DFT results

According to r2SCAN, GaAl2B2As5 (R3m) has a formation energy of -0.18 eV per atom. At the HSE12s level, Al3Co4Fe (No. 123) shows a magnetic moment of 1.27 μB per atom. At the PET-OMat-S (machine-learned potential) level, RuCo2Si2 (No. 139) (+1% (001) biaxial strain) shows a lowest optical phonon at the zone centre (negative if imaginary) of -55.62 cm⁻¹. At the TASK level, Mg2C3 (C2/m) (+1.5% biaxial strain in the (100) plane) shows a calculated band gap of 1.89 eV. At the PBEsol level, LiTiNO (Pmmn) (remark: doubtful) shows an electron effective mass of 0.82 electron masses. At the r²SCAN+SOC level, CuIrY2C (No. 123) shows a density of states within about 0.2 eV of the Fermi level of 0.288 states/eV per atom. At the MACE-MPA-0 (machine-learned potential) level, Ta2Hf2CN3 (No. 65) (remark: without LO-TO splitting) shows a highest zone-center phonon of 605 cm⁻¹. At the HSE06 level, ordered Ge0.125Si0.875 (No. 25) (uniaxial strain ε = +3% along [001]) shows a calculated smallest direct gap of 1.416 eV. According to r²SCAN+D3(BJ), LiNb3O8 (C2/c) has a mean electronic relative permittivity of 5.196 and a long-wavelength refractive index (mean over directions) of 2.279. At the r2SCAN level, CuLi4KO2Se (No. 123) shows a volume of 16.5 Å³ per atom. According to HISS, InB3As4 (No. 8) has a calculated smallest direct gap of 1.132 eV. According to PBEsol, ScLaO2 (No. 166) has a bulk modulus of 107 GPa. At the PET-MAD-S 1.6 (machine-learned potential) level, CaLi2Na2P2 (No. 166) shows a bulk modulus of 38 GPa. According to HSE06, NaCuSe (Cmcm) has a calculated smallest direct gap of 3.165 eV. At the TASK level, LiCs2Sb (No. 216) shows a calculated smallest direct gap of 2.562 eV. According to PBEsol, BiHgBaH (No. 129) (remark: without LO-TO splitting) has a highest zone-center phonon of 631 cm⁻¹.